DFT results

Formula  System  Method  Remark  ⁹¹Zr quadrupole coupling constant CQ [MHz]
baddeleyite (ZrO2)  H–La defect pair (H_i–La_Zr), charge -1, spin 1/2, about C1 symmetry, nucleus: Zr with 7 O at 2.06 to 2.28 Å, 3.58 Å from the atom with the most spin  r2SCAN on HSE06 geometries  not checked against measurements; this charge is never the stable one  -17.8